First-principles data

With LAK on r2SCAN geometries, we obtain for an O vacancy (charge +1; the missing O was bonded to 3 In and 1 Zn; nearest metals Zn at 1.8 Å, In at 2.0 Å, In at 2.3 Å, In at 2.5 Å and Ga at 3.6 Å) in InGaZnO4 in the amorphous state (remark: not checked against measurements; a learned potential made the glass; this form is never the stable one in HSE06) a square root of the second central moment of the full EPR spectrum due to In, Ga and H hyperfine interactions of 100.5 mT, an RMS field spread σB of the whole In, Ga and H EPR hyperfine pattern about its center of gravity (largest single-nucleus contribution excluded) of 25.4 mT and a fractional spin participation ratio in a supercell of approximately 170 atoms of 0.069.